Computed values

Compound & Case & Functional & Remark & Result \\
\hline
Mo2N deposited by thermal ALD (MoO2Br2 pulse, then (CH3)3CNH2 pulse) on Mo/N-terminated β-Mo2N(001) & doses: 10 Pa for 2 s then 100 Pa for 10 s, with 5 s purges & a mean-field microkinetic model on optB88-vdW//rev-vdW-DF2 (worse than guessing on published processes) & this model missed its lab check; the model lacks some of a nitride's states, so a lack of growth may be false; no growth of Mo2N, with solid MoO2 favoured; that may be false, as this functional puts deposition too far uphill & net growth per cycle (GPC) of Mo at 100 °C 0.00 atoms/nm²; net growth per cycle (GPC) of N at 100 °C 0.00 atoms/nm²; net growth per cycle (GPC) of Mo at 200 °C 0.00 atoms/nm²; net growth per cycle (GPC) of N at 200 °C 0.00 atoms/nm²; net growth per cycle (GPC) of Mo at 300 °C 0.00 atoms/nm²; net growth per cycle (GPC) of N at 300 °C 0.00 atoms/nm² \\
Cp2MoH2/O2/CH3OH thermal ALD process for Mo on Mo(110) & doses: 10 Pa for 2 s then 100 Pa for 10 s then 100 Pa for 10 s, with 5 s purges & a mean-field microkinetic model on rev-vdW-DF2 (worse than guessing on published processes) & this model missed its lab check; the precursor already loosens a ligand as it lands; the model has no sink for the precursor's carbon, so any that stays limits growth; saturation is unsure, as dense layers rebuild the surface; self-limited growth & net growth per cycle (GPC) of Mo at 300 °C 0.20 atoms/nm² \\
MoSi2 thermal ALD using MoO2Cl2 first, SiHCl3 second and H2 third, on the Mo/Si-terminated tetragonal MoSi2(110) substrate & doses: 10 Pa for 2 s then 100 Pa for 10 s then 100 Pa for 10 s, with 5 s purges & a mean-field microkinetic model on rev-vdW-DF2 (worse than guessing on published processes) & this model missed its lab check; some by-products' volatility is assumed; self-limited growth, with solid SiO2 favoured; the amount may depend on the film's assumed reach; the cycles swing, perhaps falsely, and their mean is taken & net growth per cycle (GPC) of Mo at 400 °C 7.1 atoms/nm²; net growth per cycle (GPC) of Si at 400 °C 10 atoms/nm² \\
thermally activated (plasma-free) ALD of Mo5Si3 on Mo5Si3(110) with Si termination, exposures in the order MoCl4, Si2Cl6, H2 & doses: 10 Pa for 2 s then 100 Pa for 10 s then 100 Pa for 10 s, with 5 s purges & a mean-field microkinetic model on optB88-vdW//rev-vdW-DF2 (worse than guessing on published processes) & this model missed its lab check; depends on steps whose barriers are unknown; some by-products' volatility is assumed; self-limited growth, off the film's composition & net growth per cycle (GPC) of Mo at 400 °C 0.67 atoms/nm²; net growth per cycle (GPC) of Si at 400 °C 0.024 atoms/nm² \\